Within HSE06+D3, WMoSTeSe<sub>2</sub> in Cm, #8 is found to have a mixing energy relative to WMoSSe<sub>3</sub> and WMoSTe<sub>3</sub> in the Pm structure of 2.058 meV per atom.